Calculated properties

crystal & space group & method & remark & alloy formation enthalpy from the Cmcm parent compounds Hf2BN and Sn2BN [meV atom⁻¹] \\
\hline
HfSn7B4N4 & Cm & AM05 & doubtful: it includes the strain energy of another functional's geometry & 4.628 \\